{"compound": "gaseous MnI(CO)⁺", "system": "sextet, cation of: carbonyliodomanganese", "method": "ωB97X-D3(BJ)", "ZPVE [eV]": 0.216, "lowest normal-mode frequency (harmonic) [cm^-1]": 30, "max. harmonic vib. freq. [cm^-1]": 2364}